Calculated properties

Q: What does r²SCAN give for α-Ga₂O₃ (R-3c) doped with Ge on 3.12% of the Ga sites (1.3×10²¹ cm⁻³) (periodic array of neutral dopants, at the undoped r2SCAN lattice) (remark: not checked against measurements)?
A: The direction-averaged linear strain of the lattice at zero stress is 0.223 %, the stress-free strain along c is 0.198 %, the fractional change in lattice spacing normal to c if the supercell were relaxed is 0.235 %, the doping-induced linear strain coefficient β (ε = βN) is 1.72 Å3 and the calculated lattice-strain contribution to the doping-induced band gap change is -0.075 eV.

Task: estimate the r²SCAN result for InGaZnO₄ (R3m) containing 1.4×10²¹ cm⁻³ of Sb_Ga defects (11.1% of Ga sites) (crystal with Ga and Zn in separate layers, periodic array of neutral dopants, at the undoped r2SCAN lattice, site symmetry m) (remark: not checked against measurements; another form is close in energy, and other methods may prefer it).
Answer: direction-averaged linear strain of the lattice at zero stress 0.642 %, stress-free strain along c 0.509 %, fractional change in lattice spacing normal to c if the supercell were relaxed 0.708 %, doping-induced linear strain coefficient β (ε = βN) 4.71 Å3 and calculated lattice-strain contribution to the doping-induced band gap change -0.071 eV

Q: What does r²SCAN+rVV10 give for MoS₂ (2H polytype, P63/mmc) containing 5.8×10²⁰ N atoms per cm³ on 1.56% of its S lattice sites (bulk layered crystal, periodic array of neutral dopants, at the undoped r2SCAN+rVV10 lattice) (remark: not checked against measurements)?
A: The direction-averaged linear strain of the lattice at zero stress is -0.184 %, the stress-free strain along c is -0.404 %, the fractional change in lattice spacing normal to c if the supercell were relaxed is -0.074 %, the doping-induced linear strain coefficient β (ε = βN) is -3.19 Å3 and the calculated lattice-strain contribution to the doping-induced band gap change is -0.020 eV.

Task: estimate the r²SCAN result for Sn_Mg-doped MgZnO₂ (Pmc21) at 12.5% site fraction, 2.6×10²¹ Sn/cm³ (ordered alloy, periodic array of neutral dopants, at the undoped r2SCAN lattice) (remark: not checked against measurements; the host is distorted throughout the cell).
Answer: direction-averaged linear strain of the lattice at zero stress 0.866 %, lattice strain along a if the cell were freed 0.302 %, free-cell lattice strain along b 0.412 %, stress-free strain along c 1.883 %, doping-induced linear strain coefficient β (ε = βN) 3.27 Å3 and calculated lattice-strain contribution to the doping-induced band gap change -0.103 eV

Task: estimate the r²SCAN result for MgZnO2 (Pmc21) with Al on 6.25% of the Mg sites (1.3×10²¹ cm⁻³) (ordered alloy, periodic array of neutral dopants, at the undoped r2SCAN lattice) (remark: not checked against measurements).
Answer: direction-averaged linear strain of the lattice at zero stress 0.023 %, lattice strain along a if the cell were freed -0.090 %, free-cell lattice strain along b -0.065 %, stress-free strain along c 0.223 %, doping-induced linear strain coefficient β (ε = βN) 0.17 Å3 and calculated lattice-strain contribution to the doping-induced band gap change -0.006 eV

Q: What does r²SCAN give for Ce_Mg-doped MgZnO₂ (Pmc21) at 6.25% site fraction, 1.3×10²¹ Ce/cm³ (ordered alloy, periodic array of neutral dopants, at the undoped r2SCAN lattice) (remark: not checked against measurements)?
A: The direction-averaged linear strain of the lattice at zero stress is 0.786 %, the lattice strain along a if the cell were freed is 1.087 %, the free-cell lattice strain along b is 0.671 %, the stress-free strain along c is 0.600 %, the doping-induced linear strain coefficient β (ε = βN) is 5.94 Å3 and the calculated lattice-strain contribution to the doping-induced band gap change is -0.066 eV.

Task: estimate the r²SCAN result for diamond:Sn (Fd-3m host, 0.781% Sn occupancy of the C sites, 1.4×10²¹ dopants per cm³) (periodic array of neutral dopants, at the undoped r2SCAN lattice).
Answer: direction-averaged linear strain of the lattice at zero stress 0.808 % and doping-induced linear strain coefficient β (ε = βN) 5.83 Å3

Q: What does r²SCAN give for GaP (F-43m) with Mg replacing 1.56% of the Ga atoms (3.9×10²⁰ cm⁻³) (periodic array of neutral dopants, at the undoped r2SCAN lattice) (remark: not checked against measurements)?
A: The direction-averaged linear strain of the lattice at zero stress is 0.088 %, the doping-induced linear strain coefficient β (ε = βN) is 2.29 Å3 and the calculated lattice-strain contribution to the doping-induced band gap change is 0.004 eV.

Task: estimate the r²SCAN result for AlSb (F-43m) with S replacing 1.56% of the Sb atoms (2.7×10²⁰ cm⁻³) (periodic array of neutral dopants, at the undoped r2SCAN+rVV10 lattice) (remark: not checked against measurements).
Answer: direction-averaged linear strain of the lattice at zero stress -0.152 %, doping-induced linear strain coefficient β (ε = βN) -5.66 Å3 and calculated lattice-strain contribution to the doping-induced band gap change -0.006 eV

Q: What does r²SCAN give for anatase TiO₂ (I41/amd) doped with Hf on 3.12% of the Ti sites (9.1×10²⁰ cm⁻³) (periodic array of neutral dopants, at the undoped r2SCAN lattice) (remark: not checked against measurements)?
A: The direction-averaged linear strain of the lattice at zero stress is 0.219 %, the stress-free strain along c is 0.360 %, the fractional change in lattice spacing normal to c if the supercell were relaxed is 0.149 %, the doping-induced linear strain coefficient β (ε = βN) is 2.40 Å3 and the calculated lattice-strain contribution to the doping-induced band gap change is 0.000 eV.

Task: estimate the r²SCAN result for anatase TiO₂ (I41/amd) doped with F on 0.781% of the O sites (4.6×10²⁰ cm⁻³) (periodic array of neutral dopants, at the undoped r2SCAN lattice) (remark: not checked against measurements).
Answer: direction-averaged linear strain of the lattice at zero stress 0.025 %, stress-free strain along c -0.169 %, fractional change in lattice spacing normal to c if the supercell were relaxed 0.122 %, doping-induced linear strain coefficient β (ε = βN) 0.54 Å3 and calculated lattice-strain contribution to the doping-induced band gap change -0.013 eV

Q: What does r²SCAN give for InSb (F-43m) with Cd replacing 3.12% of the In atoms (4.5×10²⁰ cm⁻³) (periodic array of neutral dopants, at the undoped r2SCAN+rVV10 lattice) (remark: not checked against measurements)?
A: The direction-averaged linear strain of the lattice at zero stress is -0.054 %, the doping-induced linear strain coefficient β (ε = βN) is -1.20 Å3 and the calculated lattice-strain contribution to the doping-induced band gap change is 0.010 eV.

Q: What does r²SCAN give for P-4m2 GaAlAs₂ doped with 1.4×10²¹ cm⁻³ Si (12.5% of the Al sites) (ordered alloy, periodic array of neutral dopants, at the undoped r2SCAN lattice) (remark: not checked against measurements; rough, as the carriers share unlike valleys)?
A: The direction-averaged linear strain of the lattice at zero stress is -0.058 %, the stress-free strain along c is 0.068 %, the fractional change in lattice spacing normal to c if the supercell were relaxed is -0.122 %, the doping-induced linear strain coefficient β (ε = βN) is -0.43 Å3 and the calculated lattice-strain contribution to the doping-induced band gap change is 0.002 eV.

Task: estimate the r²SCAN result for InGaZnO₄:Ge (R3m) at a doping concentration of 4.9×10²⁰ cm⁻³ (4% of Zn replaced) (crystal with Ga and Zn in separate layers, periodic array of neutral dopants, at the undoped r2SCAN lattice) (remark: not checked against measurements).
Answer: direction-averaged linear strain of the lattice at zero stress 0.143 %, stress-free strain along c 0.231 %, fractional change in lattice spacing normal to c if the supercell were relaxed 0.099 %, doping-induced linear strain coefficient β (ε = βN) 2.92 Å3 and calculated lattice-strain contribution to the doping-induced band gap change -0.019 eV

Task: estimate the r²SCAN result for α-Ga₂O₃ (R-3c) doped with Ce on 3.12% of the Ga sites (1.3×10²¹ cm⁻³) (periodic array of neutral dopants, at the undoped r2SCAN lattice) (remark: not checked against measurements).
Answer: direction-averaged linear strain of the lattice at zero stress 0.631 %, stress-free strain along c 0.113 %, fractional change in lattice spacing normal to c if the supercell were relaxed 0.890 %, doping-induced linear strain coefficient β (ε = βN) 4.87 Å3 and calculated lattice-strain contribution to the doping-induced band gap change -0.222 eV

Task: estimate the r²SCAN result for anatase TiO₂ (I41/amd) containing 1.8×10²¹ cm⁻³ substitutional H on O sites (3.12% site fraction) (periodic array of neutral dopants, at the undoped r2SCAN lattice) (remark: not checked against measurements).
Answer: direction-averaged linear strain of the lattice at zero stress -0.028 %, stress-free strain along c -0.491 %, fractional change in lattice spacing normal to c if the supercell were relaxed 0.204 %, doping-induced linear strain coefficient β (ε = βN) -0.15 Å3 and calculated lattice-strain contribution to the doping-induced band gap change -0.027 eV

Q: What does r²SCAN give for vanadium-doped silicon (Fd-3m) with a substitutional dopant concentration of 3.9×10²⁰ cm⁻³ (0.781 at.%) (periodic array of neutral dopants, at the undoped r2SCAN lattice)?
A: The direction-averaged linear strain of the lattice at zero stress is 0.082 % and the doping-induced linear strain coefficient β (ε = βN) is 2.11 Å3.